{"compound": "SrMn2As2", "space_group": "P-3m1, no. 164", "system": "-1.6% biaxial strain in the (0001) plane", "method": "GGA-PBE", "magnetic moment per atom [Bohr magnetons per atom]": 0.00}